Calculated properties

formula, symmetry, theory, result
Cr4Te8Ti, "P-3m1, No. 164", r²SCAN+rVV10, DOS at the Fermi level (SOC included) 0.23 per eV per atom
Gd3O6Y, "Cmc21, No. 36", DFT (r2SCAN), "hole effective mass along a 2.9 m_0; c-axis hole mass m_h,c 3.5 m_0; effective hole mass parallel to b 4.1 m_0"
Br6H8P2V, "I4/m, No. 87", r²SCAN+rVV10, magnetization 0.039 T
C8H8INO, P21/c, r²SCAN+rVV10, electric field gradient V_zz at O -15.3 ×10²¹ V/m²; electric field gradient asymmetry η at the oxygen nucleus 0.30; absolute value of the nuclear quadrupole coupling constant of oxygen 9.45 MHz; maximum oxygen nuclear quadrupole resonance (NQR) frequency 2.79 MHz; electric field gradient V_zz at N -6.32 ×10²¹ V/m²; electric field gradient asymmetry η at the nitrogen nucleus 0.47
Ni2Pt2Cu, Immm, DFT (r2SCAN), partial DOS of Ni 3d states at E_F per eV and Ni atom 1.01; partial DOS of Pt 5d states at E_F per eV and Pt atom 0.67; partial DOS of Cu 3d states at E_F per eV and Cu atom 0.31
C2ScY2, "C2/m, No. 12", DFT (r2SCAN), average QTAIM charge of Y 1.69 e; average QTAIM charge of Sc 1.49 e; average QTAIM charge of C -2.33 e
F8MgNaZn2, "C2/m, No. 12", DFT (r2SCAN), magnetization M 0.1 μB/atom
Cs2K3TlF6, C2/m, DFT (r2SCAN), shortest K–F distance 2.65 Å; shortest Tl–F distance 2.82 Å; shortest Cs–F distance 2.90 Å
Y4SiPTe2, P2/m, r²SCAN+rVV10, mean atomic volume 26 Å³ per atom
GaMn8Nb3, "R3m, No. 160", DFT (r2SCAN), heat of formation 0.0 eV/atom
Cu2Ga3Sc2, "Cmcm, No. 63", DFT (r2SCAN), plasma frequency 3.18 eV; square root of the mean-square Fermi velocity 3.64 ×10⁵ m/s; figure of merit ρ_0λ 19.6 ×10⁻¹⁶ Ω m²; lowest free-carrier plasma energy 2.78 eV; maximum plasma frequency 3.72 eV; figure of merit ρλ along the optimal transport axis 15.0 ×10⁻¹⁶ Ω m²
HfO4Sn, "I41/a, No. 88", DFT (r2SCAN), number of electrons in occupied 5d states per Hf atom 1.6; occupied Hf 5d band center relative to the valence band maximum -3.03 eV; number of electrons in occupied 5s states per Sn atom 0.6; occupied Sn 5s band center relative to the valence band maximum -6.00 eV; number of electrons in occupied 5p states per Sn atom 0.9; occupied Sn 5p band center relative to the valence band maximum -3.61 eV